Computed values

rev-vdW-DF2 predicts that the reaction HI* → H* + I* on Ru(0001) precovered with 0.6 cymene per nm² (1.59 nm² cell, cymene: p-cymene) (remark: this method missed its lab check on clean surfaces' barriers; the path may rise further; only an estimate, as no saddle converged) has an activation barrier for the back reaction starting from separately adsorbed products of 2.44 eV.